{"formula": "α-cristobalite SiO2 (101) with silanol number α_OH = 4.9 nm⁻² (single silanols)", "case": "surface O atom (bonded to Si, and to Si of the adsorbate; level with the adsorbate-free surface's top heavy atom) beside the adsorbed product of the step O-SiH(NMe2)2* + H → O-SiH(NMe2)(NMeCH2)* + H2 (earlier: SiH(NMe2)3 binds at O-H and loses NMe2 as HNMe2), at a coverage of 0.61/nm²", "xc": "PBEsol ΔSCF on r2SCAN+rVV10 geometries", "remark": "its lab check passed, but had no case like this; the product may have lower forms", "O 1s XPS peak position on a binding-energy scale zeroed at the adsorbate-free surface's vacuum level and calibrated with one measured line [eV]": 537.62, "O 1s binding energy shift relative to the substrate peak [eV]": -0.32}
{"formula": "(2×2)-O_fcc/Ir(111) at θ_O = 0.25", "case": "O atom (bonded to H and C, and to Ir of the surface) of intact adsorbed CF3COOH, at a coverage of 0.98/nm²", "xc": "PBEsol ΔSCF on r2SCAN+rVV10 geometries", "remark": "its lab check passed, but had no case like this; at best metastable, as a reacted form is lower; a bond of the surface opens", "oxygen 1s electron binding energy below the Fermi level after calibration against a single experimental peak [eV]": 531.56}
{"formula": "hydroxyl-covered monoclinic ZrO2(-111) with a bridging OH density of 4.5 × 10¹⁴ cm⁻²", "case": "surface O atom (bonded to 2 Zr, and to Hf of the adsorbate; 0.3 Å below the adsorbate-free surface's top heavy atom) beside the adsorbed product of the step O-H* + HfCl4 → O-HfCl3* + HCl, at a coverage of 0.75/nm²", "xc": "HSE06 ΔSCF on r2SCAN+rVV10 geometries", "remark": "its lab check passed, but had no case like this; the product may have lower forms", "O 1s XPS peak position on a binding-energy scale zeroed at the adsorbate-free surface's vacuum level and calibrated with one measured line [eV]": 534.39, "O 1s binding energy shift relative to the substrate peak [eV]": -0.24}
{"formula": "amorphous HfO2 and amorphous SiO2 between TiN(001) electrodes with 1.7 more O per nm²", "case": "O atom (bonded to 2 Si at 1.60 to 1.63 Å with an angle of 148°; 4.4 Å into the amorphous SiO2 from the electrode's outer plane) in a stack", "xc": "PBEsol ΔSCF on r2SCAN geometries", "remark": "atoms' shifts narrowly missed their lab check; one small model of the interface; the oxide's binding energies are probably too high", "O 1s CEBE (zero at E_F, scale calibrated to one measured line) [eV]": 533.11}
{"formula": "amorphous Al2O3 with 7.2 OH per nm²", "case": "surface O atom (bonded to H and 2 Al; donating an H bond to O; 2.4 Å below the adsorbate-free surface's top heavy atom) beside adsorbed atomic O, coverage 0.90 per nm²", "xc": "HSE06 ΔSCF on r2SCAN+rVV10 geometries", "remark": "one small patch, and a learned potential made the glass; the surface is metastable, as it has a lower form; at best metastable, as a reacted form is lower; a bond of the surface opens", "O 1s XPS peak position on a binding-energy scale zeroed at the adsorbate-free surface's vacuum level and calibrated with one measured line [eV]": 537.67, "O 1s binding energy shift relative to the substrate peak [eV]": 1.68}
{"formula": "OH-terminated amorphous HfO2 (6.7 OH nm⁻²)", "case": "O atom (in C5HF6O2; bonded to C; accepting an H bond from O) of reacted hexafluoroacetylacetone (enol) (split into C5HF6O2 (on Hf) and H (on O)), at a coverage of 0.84/nm²", "xc": "PBEsol ΔSCF on r2SCAN+rVV10 geometries", "remark": "its lab check passed, but had no case like this; one small patch, and a learned potential made the glass; other products may be lower", "O 1s XPS peak position on a binding-energy scale zeroed at the adsorbate-free surface's vacuum level and calibrated with one measured line [eV]": 536.37, "O 1s binding energy shift relative to the substrate peak [eV]": 1.85}
{"formula": "hydroxylated hexagonal La2O3(0001) surface at a coverage of 10.0 OH nm⁻²", "case": "surface O atom (bonded to 3 La, and to Si of the adsorbate; 0.1 Å below the adsorbate-free surface's top heavy atom) beside the adsorbed product of the step O-H* + SiMe3(NMe2) → O-SiMe3* + HNMe2, at a coverage of 0.83/nm²", "xc": "HSE06 ΔSCF on r2SCAN+rVV10 geometries", "remark": "its lab check passed, but had no case like this; one of several forms of this termination; the surface is metastable, as it has a lower form; the product may have lower forms; a little less sure, as it converged slowly", "O 1s XPS peak position on a binding-energy scale zeroed at the adsorbate-free surface's vacuum level and calibrated with one measured line [eV]": 533.84}
{"formula": "H-terminated Si(100)-(2×1) (one H per dimer atom)", "case": "O atom (in ClOS; bonded to S, and to Si of the surface) of reacted SOCl2 (split into ClOS (on Si) and Cl (on Si)), at a coverage of 0.85/nm²", "xc": "PBEsol ΔSCF on r2SCAN+rVV10 geometries", "remark": "its lab check passed, but had no case like this; other products may be lower", "O 1s XPS peak position on a binding-energy scale zeroed at the adsorbate-free surface's vacuum level and calibrated with one measured line [eV]": 536.99}
{"formula": "amorphous HfO2 between TaN(001) electrodes", "case": "O atom (bonded to 4 Hf at 2.12 to 2.29 Å; 4.1 Å into the amorphous HfO2 from the electrode's outer plane) in a stack", "xc": "r2SCAN ΔSCF", "remark": "atoms' shifts narrowly missed their lab check; one small model of the interface; the oxide's binding energies are probably too high", "O 1s CEBE (zero at E_F, scale calibrated to one measured line) [eV]": 531.68}